Calculations on an extra La atom in amorphous SiOCN with 11% H (mean over cells' lowest sites) with HSE06 on r²SCAN geometries (remark: not checked against measurements; the glass is a bond-switching model) yield a charge-state transition level (3+/1+) referenced to the VBM of 1.52 eV. Calculations on a substitutional Au impurity at the Hf site (Au_Hf) in baddeleyite-type HfO₂ with G0W0@r²SCAN + r²SCAN relaxation energies (remark: spin-orbit coupling matters here, and is left out; less sure for a partly filled d or f shell; a charge may not be stable; the host's gap may be too narrow; not converged with the cell's size; not checked against measurements) yield a charge-state transition level (1-/2-) referenced to the VBM of 3.28 eV and a charge-state transition level (2-/3-) referenced to the VBM of 3.41 eV. With DD-r²SCAN, we obtain for the N-vacancy pair (N_O–V_O) in A-La₂O₃ (minimum-energy configuration at every charge state) (remark: not checked against measurements) a charge-state transition level (0/1-) referenced to the VBM of 4.87 eV, a pressure dependence of the (0/-1) level above E_V, d(E_T − E_V)/dP of 25 meV/GPa and a pressure coefficient of the energy separation from the (0/-1) level up to the CBM of -22 meV/GPa. With HSE06 hybrid DFT, we obtain for S on W's site in free-standing monolayer WSSe (Janus 2H) (remark: an unsure charge correction; such values missed their lab check) a charge-state transition level (1-/2-) referenced to the VBM of 2.59 eV, a charge-state transition level (1-/2-) under the CBM of -0.35 eV and an ε(-1/-2) vs. vacuum of -3.22 eV. Calculations on the vacancy-H pair (V_N–Hᵢ) in zinc blende BN (minimum-energy configuration at every charge state) with HSE06 hybrid DFT (remark: not checked against measurements) yield a charge-state transition level (1+/0) referenced to the VBM of 3.40 eV, a pressure dependence of the (+1/0) level above E_V, d(E_T − E_V)/dP of -5 meV/GPa and a pressure coefficient of the energy separation from the (+1/0) level up to the CBM of 8 meV/GPa. Calculations on Ni substitutional at the W site of freestanding single-layer 2H-WSe₂ with rev-vdW-DF2 (remark: such values missed their lab check) yield a charge-state transition level (1-/2-) referenced to the VBM of 1.89 eV, a charge-state transition level (1-/2-) under the CBM of -0.29 eV and an ε(-1/-2) vs. vacuum of -3.42 eV. Calculations on a substitutional W impurity at the Hf site (W_Hf) in HfZrO₄ (Pc, monoclinic) (total spin moment of 0 μB in the +2 charge state and 1 μB in the +1 charge state) with DD-r²SCAN yield a charge-state transition level (2+/1+) referenced to the VBM of 3.34 eV and a charge-state transition level (2+/1+) under the CBM of 2.99 eV. With DD-r²SCAN, we obtain for a Sn-vacancy complex (Sn_Si–V_Si) in diamond cubic Si (total spin moment of 2 μB in the 0 charge state and 1 μB in the -1 charge state) (remark: it has rearranged away from the named sites; the spin is unsure) a charge-state transition level (0/1-) referenced to the VBM of 0.69 eV and a charge-state transition level (0/1-) under the CBM of 0.46 eV.